Computed values

low-density a-InGaZnO4 model with ρ = 5.24 g·cm⁻³, In atom (neighbours O at 2.03, 2.17, 2.25 and 2.33 Å; nearest metal In at 2.99 Å; 2.25 Å from the defect) with the most spin in its sphere at an O vacancy holding one H (charge 0; as H on metal; the missing O was bonded to 2 In and 2 Zn; nearest metals In at 1.8 Å, In at 2.2 Å, Zn at 2.3 Å, Zn at 2.5 Å and Ga at 4.0 Å) by r2SCAN (remark: a learned potential made the glass; this form is never the stable one in HSE06) => integrated s spin density within the atom's PAW sphere 0.128 electrons, p-orbital spin population in the atom's PAW sphere 0.062 electrons, l = 2 spin population in the atom's PAW augmentation sphere 0.005 electrons